When WCoP (Pnma) (compare: mixture) is calculated with LDA against the same mixture, the LDA decomposition energy (compound minus competing-phase mixture) is -60 meV/atom.
We ran LDA against the same mixture on LaCO (C2/m) (compare: mixture) and found that its LDA decomposition energy (compound minus competing-phase mixture) is 127 meV/atom.